Simulation summary

| Compound | Space group | Method | Result |
|---|---|---|---|
| MgIr2In4 | R-3m, No. 166 | r2SCAN meta-GGA | Ir 5d orbital occupancy per atom 8.3; barycentre of the filled part of the Ir 5d band referenced to the Fermi energy -2.45 eV; In 5s orbital occupancy per atom 1.2; barycentre of the filled part of the In 5s band referenced to the Fermi energy -5.80 eV; In 5p orbital occupancy per atom 2.0; barycentre of the filled part of the In 5p band referenced to the Fermi energy -3.36 eV |
| La6GeSb2 | Amm2, No. 38 | r²SCAN+rVV10 | modulus of elasticity in shear 26.5 GPa; modulus of elasticity 67.7 GPa; Poisson's ratio 0.28; mass per unit volume 6.63 g/cm3; K 50.2 GPa; universal elastic anisotropy index 0.18 |
| CsAcO2 | R-3m, No. 166 | r2SCAN meta-GGA | O 2p orbital occupancy per atom 4.9; occupied O 2p band center relative to the valence band maximum -1.02 eV |
| Ca2GeO4 | Pnma, No. 62 | r2SCAN meta-GGA | mh* (∥ b) 2.3 m_e; effective mass of holes in the c direction 8.0 m_e; hole effective mass along a 30 m_e |
| Pb2As3O6Br | P21/m, No. 11 | r²SCAN shifted to the HSE06 gap | long-wavelength index of refraction 2.04; high-frequency dielectric constant ε∞ 4.17; refractive index at 589 nm 2.10; long-wavelength birefringence 0.060; birefringence Δn at 589 nm 0.066; Vd 24 |
| RbK2AsCl6 | R3 | r²SCAN+rVV10 | conduction-band effective mass 2.20 m_e |
| Y2Fe4Co13 | R3m | r2SCAN meta-GGA | minimum iron–cobalt bond distance d_min 2.30 angstrom; Co–Co nearest-neighbor distance 2.39 angstrom; minimum yttrium–cobalt bond distance d_min 2.97 angstrom |
| Sr4Rh9Ga5 | R-3m, No. 166 | r2SCAN meta-GGA | unscreened Drude plasma frequency ħω_p 3.31 eV; minimum principal-axis bare plasma energy ħω_p,min 2.82 eV; lowest bulk plasmon energy 11.40 eV; plasmonic figure of merit −ε′/ε″ at 633 nm 0.40; solar absorptance of an opaque sample 37 %; daylight transmittance of a 10 nm film 29 % |
| ScTiRh2 | P4/mmm, No. 123 | r2SCAN meta-GGA | L* (CIELAB colour) 72; color coordinate a* 7; CIELAB b* (+ yellow, − blue) 1; C* (CIELAB color) 7 |
| Pd3Cu2Au3 | Pmmm, No. 47 | r2SCAN meta-GGA | real part of the dielectric constant at a wavelength of 633 nm -8.1; dielectric loss factor ε″ at 633 nm wavelength 16 |
| NaSbCl2F4 | P42/m, No. 84 | r2SCAN meta-GGA | F 2p orbital occupancy per atom 5.6; occupied F 2p band center relative to the valence band maximum -2.83 eV |
| NaYGe2Br8 | P-1 | r²SCAN+rVV10 shifted to the HSE06 gap | threshold energy for direct absorption of 1 per micrometer 3.55 eV; calculated excess of the optical onset over the energy gap 0.00 eV; threshold energy for direct absorption of 10 per micrometer 3.83 eV; α_dir(589 nm) 0.00 per μm; theoretical maximum power conversion efficiency of a 0.5 μm thick solar cell from direct absorption 1.0 % |